- hexagonal Cu3Sn (No. 194): PBEsol ΔE_f 0.0 eV atom⁻¹ [experiment: Cu3Sn (phase not stated): formation enthalpy = -8 kcal/mol, or -0.087 eV/atom (298 K)]
- tetragonal AlCrN2W2 (No. 99), (001) biaxial strain, ε = -1.5%: PBEsol density of states within about 0.2 eV of the Fermi energy 0.555 states/eV per atom, E_strain 6.153 meV/atom, avg. in-plane stress (+ = tension) -5.646 GPa
- tetragonal AsBaNi2P (No. 99), +0.8% uniaxial strain parallel to [110]: PBE net spin moment 0.1 μ_B/atom
- monoclinic Be2CdO4Zn (No. 6): PBEsol volume per atom 10 Å³/atom